{"formula": "Zr5Al3C", "sg": "P63/mcm, no. 193", "case": "(11-22)-oriented surface", "xc": "r2SCAN", "surface energy [J m-2]": 1.85}
{"formula": "cesium metaphosphate", "sg": "P-421c, no. 114", "case": "(101)-oriented surface", "xc": "r2SCAN", "surface energy [J m-2]": 0.19}
{"formula": "Ca6AgIn2", "sg": "P42/mnm", "case": "(301) surface", "xc": "r2SCAN", "surface energy [J m-2]": 0.64}
{"formula": "Tl3AsS3", "sg": "P213, no. 198", "case": "(110)-oriented surface", "xc": "r²SCAN+rVV10", "surface energy [J m-2]": 0.33}
{"formula": "Sc2Nb2VIn", "sg": "P4/mmm, no. 123", "case": "(001)-oriented surface", "xc": "PBEsol", "surface energy [J m-2]": 1.33}
{"formula": "Sc3AsSe2", "sg": "R-3m", "case": "(01-18) surface", "xc": "r2SCAN", "surface energy [J m-2]": 0.92}
{"formula": "Ti2Ru4BeSi", "sg": "I41/amd", "case": "(103) surface", "xc": "r2SCAN", "surface energy [J m-2]": 2.52}
{"formula": "Cu6AlSi", "sg": "P-6m2, no. 187", "case": "(30-31)-oriented surface", "xc": "r2SCAN", "surface energy [J m-2]": 1.46}
{"formula": "A15 Ta3Sb", "case": "(111)-oriented surface", "xc": "r2SCAN", "surface energy [J m-2]": 2.16}
{"formula": "ScMo3O7(OH)", "sg": "P63mc, no. 186", "case": "(0001)-oriented surface", "xc": "r²SCAN+U", "remark": "may be polar", "surface energy [J m-2]": 1.28}
{"formula": "Zn5Ga12O2N14", "sg": "Pm, no. 6", "case": "(100)-oriented surface", "xc": "r2SCAN", "surface energy [J m-2]": 1.58}
{"formula": "HgCd3In2As2S4", "sg": "Pmn21", "case": "(162) surface", "xc": "r2SCAN", "surface energy [J m-2]": 0.46}
{"formula": "K3TeSeSCl", "sg": "Pm, no. 6", "case": "(001)-oriented surface", "xc": "r²SCAN+rVV10", "remark": "may be polar", "surface energy [J m-2]": 0.30}
{"formula": "AuSiAs", "sg": "R3m, no. 160", "case": "(11-23)-oriented surface", "xc": "r2SCAN", "surface energy [J m-2]": 0.75}
{"formula": "ZrSnTe3", "sg": "Pnma", "case": "(101) surface", "xc": "r2SCAN", "surface energy [J m-2]": 0.09}
{"formula": "TiNb3Te3I5", "sg": "R3m, no. 160", "case": "(01-18)-oriented surface", "xc": "r²SCAN+rVV10", "remark": "may be polar", "surface energy [J m-2]": 0.47}
{"formula": "SrOs3RhB4", "sg": "I-4, no. 82", "case": "(123)-oriented surface", "xc": "r2SCAN", "surface energy [J m-2]": 1.90}
{"formula": "CsAlTiO4", "sg": "F-43m, no. 216", "case": "(110)-oriented surface", "xc": "r2SCAN", "surface energy [J m-2]": 0.94}
{"formula": "Sr6Mg23In", "sg": "Fm-3m", "case": "(331) surface", "xc": "r2SCAN", "surface energy [J m-2]": 0.68}
{"formula": "Sr2Br3F13", "sg": "P-1, no. 2", "case": "(1-11)-oriented surface", "xc": "r2SCAN", "surface energy [J m-2]": 0.11}
{"formula": "Zn2P2S", "sg": "I-4m2, no. 119", "case": "(100)-oriented surface", "xc": "r2SCAN", "remark": "perhaps lowered by a distortion", "surface energy [J m-2]": 0.69}
{"formula": "InAlO3", "sg": "R3c", "case": "(01-15) surface", "xc": "r2SCAN", "surface energy [J m-2]": 1.71}
{"formula": "LiNi2Be", "sg": "Fm-3m, no. 225", "case": "(311)-oriented surface, spin-unpolarized", "xc": "PBEsol", "surface energy [J m-2]": 1.77}
{"formula": "ordered Mg0.25Cd0.5Zn0.25As", "sg": "P21, no. 4", "case": "(11-1)-oriented surface", "xc": "r2SCAN", "surface energy [J m-2]": 0.56}
{"formula": "Sc4TiTaMo4C10", "sg": "P-3m1", "case": "(10-16) surface, another cut", "xc": "r2SCAN", "surface energy [J m-2]": 1.75}
{"formula": "CsHgScTe3", "sg": "Cmcm, no. 63", "case": "(130)-oriented surface", "xc": "r2SCAN", "surface energy [J m-2]": 0.22}
{"formula": "Sr2PtAs2", "sg": "Immm, no. 71", "case": "(110)-oriented surface", "xc": "r2SCAN", "surface energy [J m-2]": 0.56}
{"formula": "FeNi2", "sg": "Immm, no. 71", "case": "(010)-oriented surface", "xc": "r2SCAN", "surface energy [J m-2]": 2.59}
{"formula": "GaN", "sg": "Pm-3n", "case": "(110) surface", "xc": "r2SCAN", "surface energy [J m-2]": 1.22}
{"formula": "PtZn4", "sg": "Cm", "case": "(021) surface", "xc": "r2SCAN", "surface energy [J m-2]": 1.19}
{"formula": "CdTe2", "sg": "Pa-3, no. 205", "case": "(302)-oriented surface", "xc": "r2SCAN", "surface energy [J m-2]": 0.28}
{"formula": "ordered TlAgTe0.5S0.5", "sg": "P21/m, no. 11", "case": "(010)-oriented surface", "xc": "r2SCAN", "surface energy [J m-2]": 0.26}